Computed values

A C atom (bonded to 2 H and 2 F) of intact adsorbed CH2F2 on (2×2)-O/Ru(0001) (0.25 ML, hcp hollow) (adsorbate coverage of 0.99 per nm²) was studied in r2SCAN+rVV10, where its C–H bond length equals 1.09 Å, its min. C-F bond distance equals 1.34 Å, its longest C–F bond equals 1.41 Å and its height h above the top non-H atom of the adsorbate-free slab equals 2.1 Å. Within rev-vdW-DF2//r2SCAN+rVV10, the etch step *Hf + *OH + HCl(g) → *Hf-Cl + H2O(g) (HCl turning OH into H2O) on amorphous HfO2 with an OH coverage of 6.7 nm⁻² (in-plane supercell area: 1.19 nm2) (remark: not checked against measurements; a barrierless path may exist; a better way to the gas may need less; a higher saddle may lie on the way; a lower path may exist; one patch of a glass that a learned potential made; the saddle covers only a later part of the step) is found to have an overall activation barrier including product desorption (maximum energy increase from any state to a subsequent one) of 1.04 eV. the gas-phase conversion of WO(OH)3Cl to WO(OH)4 via protonolysis by H2O with release of HCl was studied in ωB97M-V//ωB97X-D3(BJ) (remark: this method missed its lab check on activation energies; the saddle lies below the separated products), where its enthalpy barrier at 298 K with respect to the free reactants on the singlet potential energy surface equals 1.6 kJ/mol. Within DD-RSH-CAM, substitutional scandium on the aluminum site in InAl7N8 (space group No. 8) (atomically ordered alloy, substitution at the 2a Wyckoff site, 4 neighbouring N atoms, average site–N distance 1.91 Å) is found to have an E_ZPL (electron capture, initial charge +1) of 4.83 eV, a reorganisation energy λ for electron capture by a centre of charge +1 of 0.63 eV, an average phonon energy ⟨ħω⟩ for electron trapping at a defect of charge +1 of 69 meV, a lower-bound estimate of the Huang–Rhys parameter S for electron trapping in charge state +1 of 9.1, a classical nonradiative multiphonon (NMP) barrier for electron capture in charge state +1 of 7.01 eV and an emission peak energy for radiative electron capture in charge state +1 of 4.20 eV. Within a mean-field microkinetic model on RPBE//rev-vdW-DF2 (worse than guessing on published processes), thermal ALD of CuAl2 on Al/Cu-terminated θ-CuAl2(101) from [Cu(Me-amd)]2, then AlH(CH3)2 (doses: 10 Pa for 2 s then 100 Pa for 10 s, with 5 s purges, Me-amd: N,N'-dimethylacetamidinate) (remark: this model missed its lab check; growth from the precursor alone may be false; the precursor already loosens a ligand as it lands; the model has no sink for the precursor's carbon, so any that stays limits growth; saturation is unsure, as dense layers rebuild the surface; unlimited, CVD-like growth from an endless supply of gas, off the film's composition, with solid C favoured; the amount may depend on the film's assumed reach; the co-reactant alone keeps depositing its own metal) is found to have a net Al loading per cycle at T = 300 °C of 4600 atoms/nm², a net Cu loading per cycle at T = 300 °C of 44 atoms/nm², a net Al loading per cycle at T = 400 °C of 8100 atoms/nm² and a net Cu loading per cycle at T = 400 °C of 260 atoms/nm². A Zn atom (bonded to 4 O at 1.89 to 2.08 Å) in non-crystalline In-Zn oxide of metal composition In:Zn = 1:1 (defect-free, melt-quenched sample 5) was studied in r2SCAN (remark: such values missed their lab check; a learned potential made the glass), where its ⁶⁷Zn quadrupole coupling C_Q (eQV_zz/h) equals -27.0 MHz and its EFG asymmetry parameter η equals 0.52. V on Ru's site in RuSi (space group Pm-3m) (rich limits set by the pure elements or spontaneous vacancies, ignoring other compounds) was studied in PBEsol on r2SCAN geometries (remark: not checked against measurements; the lone guest isn't fully relaxed), where its V impurity formation energy in the Ru-rich limit, referenced to bulk V equals 0.46 eV and its V impurity formation energy in the Si-rich limit, referenced to bulk V equals -0.46 eV. Within r2SCAN with HSE06 band edges, substitutional vanadium on the aluminum site in GaAl7N8 (space group No. 8) (ordered alloy, Wyckoff position 4b, coordinated by 4 N at an average distance of 1.89 Å) (remark: this method missed its lab check on levels) is found to have an E_ZPL (electron capture, initial charge +1) of 2.66 eV, a reorganisation energy λ for electron capture by a centre of charge +1 of 0.69 eV, an average phonon energy ⟨ħω⟩ for electron trapping at a defect of charge +1 of 91 meV, a lower-bound estimate of the Huang–Rhys parameter S for electron trapping in charge state +1 of 7.6, a classical nonradiative multiphonon (NMP) barrier for electron capture in charge state +1 of 1.41 eV and an emission linewidth at 300 K for electron capture by the +1 charge state of 0.61 eV. Within r2SCAN on r2SCAN+rVV10 geometries, an O atom (bonded to C and Si, and to Ta of the surface; O-C 1.44 Å, O-Si 1.70 Å, O-surface Ta 2.23 Å) of intact adsorbed Si(OEt)4 on bare cubic TaN(100), distorted (coverage 0.65 per nm²) (remark: the thin slab distorts; the surface is metastable, as it has a lower form; the hole is probably overscreened in this small cell) is found to have a net Bader charge of the core-ionized oxygen atom, core-hole charge included of -0.81 e and a number of electrons gained by the adsorbate on core-hole formation from Bader analysis, which overestimates the charge transfer of 0.39. Substitutional sodium on the zinc site in cubic zinc sulfide (best-case growth conditions for incorporation, μ_Na = -1.94 eV and μ_Zn = -1.88 eV with the elemental standard states as zero) was studied in r2SCAN with HSE06 band edges (remark: not checked against measurements), where its charge-state +1 formation energy (E_F at the VB maximum) equals 2.09 eV, its charge-state -1 formation energy (E_F at the VB maximum) equals 2.19 eV and its formation energy ΔE_f with the Fermi level at the center of the bandgap equals 0.50 eV. a vacancy on an O site in a stack of m-HfO2(001) with Ti3AlC(001) electrodes on both sides (monoclinic HfO2 region, 4.3 Å away from the last atomic plane of the electrode at interface 2, bonded to 4×Hf, 7.5×10¹³ cm⁻²) was studied in r2SCAN (remark: one site in one model; not checked against measurements), where its ΔE_f at the gate-electrode Fermi level, O2 molecules as reference equals 6.57 eV, its scavenging energy for moving this site's O to an interstitial site inside the electrode (negative = favourable) equals 2.41 eV, its O scavenging energy with this site's O substituting at an already empty C site in the electrode (negative = energy gain) equals 0.94 eV and its relocation energy of oxygen from this site to the nearest interface (negative if favorable) equals 1.18 eV. A complex of substitutional gallium on the magnesium site and substitutional nitrogen on the oxygen site in periclase (magnesium oxide) (C_4v-symmetric defect with net charge 0) was studied in r2SCAN, where its N-Ga bond distance at the defect site equals 1.918 Å and its net spin magnetic moment equals 0 μ_B. Within rev-vdW-DF2, the band of the Si-O stretch of OH bonded to Si (mixed with the motion of the slab's own bonds; 3 modes per cell) at the reacting site after the step O-HfCl3* + O → O-HfOCl2* + Cl (earlier: HfCl4 binds at O-H and loses Cl as HCl) on α-cristobalite SiO2(101) with 4.9 single silanols per nm² (1.6 nm² cell) (remark: not checked against measurements; the product may have lower forms) is found to have an integrated IR absorption intensity per cell, polarised along the surface normal of 71 km/mol. A complex of substitutional nitrogen on the oxygen site and substitutional silicon on the lanthanum site in A-type lanthanum oxide (charge 0, on the O site with 4 La at 2.37 to 2.45 Å, atom: N with 1 Si at 1.71 Å and 3 La at 2.50 to 2.62 Å, part of the defect) was studied in PBEsol ΔSCF on r2SCAN geometries (remark: such values missed their lab check), where its N 1s core-level binding energy shift relative to substitutional N on the O site in charge state -1 equals 0.64 eV. gaseous Sn(OH)(dmamp) (name: (1-dimethylamino-2-methyl-2-propoxo)(hydroxo)tin) was studied in binary-encounter-Bethe (BEB) theory on G0W0 levels//ωB97X-D3(BJ) (remark: not checked against measurements), where its total electron-impact ionization cross section at 10 eV equals 0.429 Å², its total electron-impact ionization cross section at 12 eV equals 1.51 Å², its total electron-impact ionization cross section at 15 eV equals 4.27 Å², its total electron-impact ionization cross section at 20 eV equals 10.3 Å², its total electron-impact ionization cross section at 30 eV equals 19.1 Å² and its total electron-impact ionization cross section at 50 eV equals 26.3 Å². A C atom (in C12H10Co2O6; bonded to O and Co; one of 5 alike) of reacted dicobalt hexacarbonyl tert-butylacetylene (rearranged) on clean (-111)-oriented monoclinic ZrO2 surface (adsorbate coverage of 0.75 per nm²) was studied in PBEsol ΔSCF on r2SCAN+rVV10 geometries (remark: not checked against measurements; other products may be lower; less sure, as electrons probably drifted into a level that the hole pulls down), where its core-level C 1s binding-energy shift (relative to C bonded to O and Co in gaseous CCTBA, a mean over 6 such atoms) equals -0.33 eV. IrCp adsorbed on Ir(100) was studied in rev-vdW-DF2, where its total net Bader charge summed over the adsorbate atoms equals 0.28 e, its change in work function due to adsorption of one adsorbate per 1.19 nm² equals -1.14 eV and its highest harmonic vibrational frequency of the adsorbate equals 3164 cm-1. Within r2SCAN+rVV10, the reaction Si-Si + HBr → Si-Br + H-Si of one molecule with one Si-Si bond in hydrogenated amorphous silicon carbide (SiC:H) with 42% H (modelled as Si40C44H60) (at one 2.39 Å bond picked as typical, with the attacked Si bonded to 1 H, 2 C and 1 Si, and the leaving Si to 2 C and 2 Si at angles of 95°, 115° and 130° to the bond, in the product) (remark: the glass is a bond-switching model) is found to have a q_Bader(attacked Si) of 2.65 e, a partial charge (Bader) on the leaving Si of 2.14 e, a Bader charge of the bromine from the molecule of -0.66 e and an atoms-in-molecules (AIM) net charge of the transferred hydrogen of -0.68 e. Within optB86b-vdW on r2SCAN geometries, potassium diffusing by the vacancy mechanism in Ni2Al3 (space group No. 164) (Ni sublattice, paired with V_Ni, rich limits at the elemental references or the onset of spontaneous vacancy formation, other compounds not considered) (remark: the same calculation in r2SCAN missed its lab check; an upper bound; diffusion in real samples may be far faster) is found to have a Q with thermal equilibrium vacancies (Ni-rich limit) of 2.49 eV and a Q with thermal equilibrium vacancies (Al-rich limit) of 0.95 eV. the aqueous cleavage of the Si-As bond of SiH2(OH)-AsH2 (a cluster model of arsenic-doped silicon) by HF2⁻ with NH4⁺ (associative mechanism, 3 additional explicit waters, preformed etchant complex at 1 mol/L) was studied in LC-ωPBE-D3(BJ)/SMD//B3LYP-D4 (remark: this method missed its lab check), where its relative Gibbs energy of the pre-reactive complex (25 °C, separated reactants as zero) equals 22.8 kJ/mol, its Gibbs free energy difference ΔG at 25 °C of transition state 1 (Si-F formation accompanied by H transfer) with respect to the sum of the isolated reactants equals 50.7 kJ/mol, its free energy ΔG of the reaction intermediate referenced to infinitely separated reactants (adduct, 25 °C) equals 40.2 kJ/mol and its ΔG(separated reactants → product complex) at 25 °C equals -66.7 kJ/mol. Within r2SCAN, substitutional silver on the tantalum site in Ta5N6 (space group No. 193) (lowest-energy inequivalent site) (remark: not checked against measurements; the ideal crystal is unstable in this method) is found to have an Ag impurity formation energy, referenced to bulk Ag and bulk Ta of 3.58 eV. An O atom (bonded to 1 In and 2 Ga; 3.82 Å from the defect) at interstitial H (charge +1; as a hydroxyl; nearest metals Ga at 2.5 Å, Ga at 2.6 Å, Ga at 2.8 Å, Ga at 2.9 Å and In at 3.1 Å) in non-crystalline In-Ga oxide of metal composition In:Ga = 1:2 was studied in HSE06 on r2SCAN geometries (remark: such values missed their lab check; a learned potential made the glass; includes a lasting rearrangement of the glass), where its NQCC C_Q for ¹⁷O equals 6.16 MHz. Within r2SCAN ΔSCF on r2SCAN+rVV10 geometries, a Cl atom (bonded to 2 Ga of the surface) of reacted BCl3 (split into BCl2 (on Ga and O) and Cl (on Ga)) on bare (010)-oriented β-Ga2O3 surface (adsorbate coverage of 0.73 per nm²) (remark: its lab check passed, but had no case like this; the surface is metastable, as it has a lower form; other products may be lower) is found to have a Cl 2p3/2 BE (vs. E_vac of the adsorbate-free surface, one-point calibration to experiment) of 205.18 eV. Within optB88-vdW//rev-vdW-DF2, the elementary step CH3CH2OH* ⟶ CH3CHOH* + H* on a Rh(111) surface precovered with hexafluoroacetylacetonate at 1.3 nm⁻² (1.57 nm² cell, hfac: hexafluoroacetylacetonate) (remark: the same calculation in rev-vdW-DF2 missed its lab check on clean surfaces' barriers; the clean surface's cell may differ in width) is found to have an E_TS(covered) − E_TS(clean), both relative to the gas phase of -0.36 eV. HfO2:(Si,Ce) in the polar Pca2₁ phase, on 3.12% and 3.12% of cation sites respectively (0 GPa, one Hf30SiCeO64 quasirandom supercell, spatially uniform +P to −P switching, cross-plane oxygen motion through Pbcm) was studied in r2SCAN+rVV10, where its transition-state volume per cation equals 32.56 Å^3 and its calculated energy band gap (at the transition state) equals 2.23 eV. Within ωB97M-V//r2SCAN+rVV10, the reaction Zr(OH)3* + F* → Zr vacancy + ZrF(OH)3(g) at a top Zr atom (originally bonded to 6 F) on ZrF4(100) in the β phase (in-plane supercell area: 1.54 nm2) (remark: not checked against measurements) is found to have a desorption energy of the volatile etch product of 4.18 eV. An O atom (neighbours Ga at 1.85 Å (which has 4 O), Zn at 1.89 Å (4 O), In at 2.05 Å (5 O); 3.82 Å from the defect) at an O vacancy (charge +2; the missing O was bonded to 1 In and 2 Ga; nearest metals Ga at 1.7 Å, Ga at 2.1 Å, In at 2.8 Å, Zn at 3.0 Å and Ga at 3.4 Å) in amorphous multicomponent oxide with In, Ga and Zn cations in a mole ratio of 1:4:1 was studied in r2SCAN with a full core hole (remark: such values missed their lab check; a learned potential made the glass), where its O K-edge XAS onset shift vs. the same atom in the defect-free structure equals -0.92 eV and its shift of the intensity-weighted mean energy of the O K-edge absorption vs. the same atom with the defect absent equals 0.08 eV. Within optB88-vdW//rev-vdW-DF2, adsorbed SiBr3CH3 splitting into adsorbed SiBr3 and CH3 on the C54-TiSi2(131) slab (Si/Ti-terminated, axes a < b < c) (remark: not checked against measurements) is found to have a reaction energy with each species adsorbed separately of -1.12 eV. Within r2SCAN+rVV10 with HSE06 band edges, substitutional boron on the antimony site in Al4Sb3As (space group No. 215) (ordered phase of the alloy) (remark: a further charge may be stable) is found to have a highest thermodynamically stable charge state of 0.00 e and a lowest value of q among the stable charge states of -2 e. Within DD-PBE0 on r2SCAN geometries, an added Ag atom in a-Al2O3 (charge state q = +1, arithmetic mean over cells) (remark: not checked against measurements; a learned potential made the glass; a lower path may be missing; the glass settles at the lowest site, which raises the barrier) is found to have a barrier to diffuse 10 Å from its lowest-energy site of 2.50 eV. Bi on B's site in zinc-blende BP (space group F-43m) was studied in G0W0 from r2SCAN + r2SCAN relaxation energies (remark: spin-orbit coupling matters here, and is left out; an unsure finite-size correction; not converged with the cell's size; not checked against measurements), where its (+/2+) double donor level above the valence band equals 0.83 eV. Within harmonic transition-state theory on rev-vdW-DF2, the reaction Si2H6* → SiH3SiH2* + H* on Si-terminated NbSi2(10-12) precovered with 16.3 F per nm² (1.53 nm² cell) (remark: this method missed its lab check on clean surfaces' barriers; the layer has a lower arrangement that the search missed; the surface itself rearranges; the layer rearranges into a higher form than its reference, and a lower one may exist; may include a further rebuilding of the surface) is found to have a log10 of the reactive uptake coefficient at 300 °C, excluding site blocking by the layer of -14.6.